r2SCAN gives tetragonal CeIrAl4Ga2 (P4/mmm) an isotropic shear modulus μ (Hill approximation) of 62.99 GPa, a modulus of elasticity (Hill average) of 157.6 GPa, a C11 of 190.6 GPa, a C12 of 60.96 GPa, a C13 of 68.38 GPa and a C33 of 173.8 GPa.
r2SCAN gives tetragonal ScMn2Zn4 (I4/mmm) (remark: not the ground state) a S-wave velocity of the polycrystalline material of 2.833 km/s and an elastic Debye temperature θD of 375.7 K.
PET-MAD-S 1.6 (machine-learned potential) gives Ba5AgZn4 (P4/mmm) a C44 of 14.26 GPa, a Poisson's ratio (Voigt–Reuss–Hill average) of 0.274, a polycrystalline longitudinal elastic wave velocity vl of 2.932 km/s, a S-wave velocity of the polycrystalline material of 1.635 km/s and an elastic Debye temperature θD of 167.8 K.
r2SCAN gives orthorhombic HgZn3Se2Te2 (Pmm2) a mean atomic volume of 27.0 A^3/atom.
PBEsol predicts that Mg2GeO4 (Fd-3m) (at 7.5 GPa) has a computed lowest direct band-gap energy E_dir of 3.541 eV. Measurements on Mg2GeO4 (spinel, Fd-3m) find an optical gap of 5.1 eV (film, spectroscopic ellipsometry).
r2SCAN+D3(BJ) predicts that trigonal Ge3SSe3Te2 (P3m1) (-1.2% (0001) biaxial strain) has a D(E) averaged from about 0.2 eV below to about 0.2 eV above EF of 0.483 states/eV per atom and a direction-averaged in-plane stress σip (positive for tension) of -1.095 GPa.
PBEsol+DMFT predicts that tetragonal Ba2IrRhNb2F2 (P-4m2) (fixed Ba2IrRhSb2F2 cell) has a largest long-lived d-shell local moment in the paramagnetic state of 0.455 μ_B, a largest instantaneous d-shell moment m_inst of 1.804 μ_B and a quasiparticle mass renormalisation of 1.263.
r2SCAN gives rhombohedral KHBr2 (R-3m) a hole eff. mass (directional harmonic avg.) of 1.522 m_0, an isotropic shear modulus μ (Hill approximation) of 1.20 GPa, a modulus of elasticity (Hill average) of 3.46 GPa, a C11 of 11.13 GPa and a C12 of 8.07 GPa.